Simulation summary

Ba2SrCaTi4O12 [I4/mmm] / DFT (r2SCAN) (remark: doubtful: it includes the strain energy of another functional's geometry) / enthalpy of mixing ΔH_mix from the P4/mmm end members BaSrTi2O6 and BaCaTi2O6 0.403 meV per atom